DFT results

Ca4MgTe3S2 (space group Imm2); r2SCAN (remark: doubtful: the cell and its end members may not have kept one structure); formation energy referenced to the Immm phases of Ca₄MgS₅ and Ca₄MgTe₅ 61.14 meV per atom
orthorhombic Ca₄MgTe₄S (space group Immm, orthorhombic); HISS (remark: doubtful: the cell and its end members may not have kept one structure); formation energy referenced to the Immm phases of Ca₄MgS₅ and Ca₄MgTe₅ 34.86 meV per atom